Computed values

PBEsol gives Li2MgMnPd4 [R-3m] a ΔEf of -0.43 eV/atom. SevenNet-l3i5 (machine-learned potential) gives SrTi₂HfO₆ [P4/mmm] a volume of 11.6 Å3/atom. PBEsol gives CoNi3GeSi [P3m1] a crystal density of 8.506 g/cm³, a nearest-neighbor distance averaged over all atoms of 2.320 Å, a unit cell dimension a of 3.901 Å, a unit-cell parameter c of 4.974 Å and a mean bond length between the Co site and its 14 nearest neighbours of 2.558 Å. PET-OMat-S (machine-learned potential) gives TiNbSi4 [F222] (-1.5% biaxial strain in the (001) plane) a volume of 14.1 Å3/atom. PBE+U gives CsFeMnO₄ [Cm] a net magnetic moment μ of 0.00 μ_B/atom. PBEsol predicts that In₅Ga₃Te₈ [C2] has a volume of 29.6 Å3/atom. HSE06 gives wurtzite AlAs [P6₃mc] a calculated band gap of 2.41 eV. In the lab, AlAs (F-43m) shows a band gap of 2.16 eV (approximate). PBEsol gives Fe₂NiPtB₄ [Pm] ((001) biaxial strain, ε = -2%) a volume of 8.3 Å3/atom. WC predicts that 2H-SiC [P63mc] (started as wurtzite) has a total-energy difference E − E_P63mc of 4.24 meV/atom. LDA gives Cd₃GaC [Pm3̄m] a min. optical phonon freq. at Γ (imag. as negative) of -31.67 1/cm. PBEsol predicts that TaMo₂CrN₄ [P6̄m2] has a volume of 9.6 Å3/atom. revPBE gives a sheet of WMoS₄ (biaxial in-plane strain ε = +1.5%) a CBM depth below vacuum of 4.29 eV. PET-OMAD-S (machine-learned potential) gives In₅Sb₄Bi [I4̄m2] a C44 of 27.37 GPa. PBE gives CaAgAs [P6̄2m] ((0001) biaxial strain, ε = -0.8%) a min. optical phonon freq. at Γ (imag. as negative) of 72.82 1/cm. PBE gives NiAs-type PdSb ((101̄0) biaxial strain, ε = +4.5%) a density of states within about 0.2 eV of the Fermi energy of 0.477 states/eV per atom, a strain energy of 27.23 meV/atom and a mean in-plane stress σ∥ (positive = tensile) of 4.591 GPa. rev-vdW-DF2 gives Sc2Ge2Te5 [P-3m1] an electron band mass of 0.46 m₀.